Calculated properties

[r2SCAN] Ru2MnAl (Fm-3m): net magnetization = 0.00 μ_B/atom
[r2SCAN] Ca2NbO4 (Pbam), (111) surface: surface energy = 0.97 J/m2
[r2SCAN] orthorhombic Ga₅Rh₆ (#71): reaction energy for loss of solid Ga = 1.44 eV per Ga atom
[r2SCAN] orthorhombic AsLaTe (#62): heat of formation = -1.50 eV/atom
[r2SCAN] orthorhombic BCrNb (#62): V/N = 11.4 Å³ per atom
[r2SCAN] AlCrF6 (Fm-3m): crystallographic density D_x = 3.16 g cm⁻³, formation energy with respect to competing phases = 30 meV/atom, cohesive energy (E_coh) = 4.99 eV/atom
[HSE06] monoclinic LiO₄RbZn₃ (#8): calculated electronic band gap = 3.43 eV
[r2SCAN+rVV10] tetragonal Cd₄MnTe₅ (#119): elastic shear modulus = 13 GPa, E = 36 GPa
[r2SCAN+rVV10] triclinic Cu₂Se₂SiTe₂Zn (#1): calculated smallest direct gap = 1.01 eV
[r2SCAN] Mg4NiPd3 (R-3m), no spin: heat of formation = -0.55 eV/atom
[r2SCAN+rVV10] RbSrBr3 (Imma): net magnetization = 0.00 μ_B/atom
[r2SCAN+DMFT at 600 K with a fixed double counting] monoclinic Co₂Ga₃La₃ (#12): spectral weight on magnetic ions normalised to the total at the poorer edge of the DMFT energy gap, assigned 0 if there is no gap or a broad band sets it = 0.00 %
[r2SCAN] cubic Co₃Fe (#225): net magnetization = 2.14 μ_B/atom
[r2SCAN] tetragonal CuGaTe₄Zn₂ (#121): bulk modulus = 52 GPa
[PBEsol+DMFT at 600 K with a fixed double counting, paramagnetic] Ti4ZnN2 (Cmcm): energy gap from paramagnetic DMFT = 0.0 eV, DMFT mass enhancement 1/Z = 1.18, Sommerfeld constant per formula unit calculated within DMFT = 6.7 mJ/(mol K²), highest DMFT-calculated instantaneous local moment along the quantization axis = 1.60 Bohr magnetons, maximum persistent local magnetic moment along one axis in the paramagnetic state (DMFT) = 0.11 Bohr magnetons
[r2SCAN] tetragonal FePt₂Ti (#139), (102)-oriented surface: surface energy = 2.37 J/m2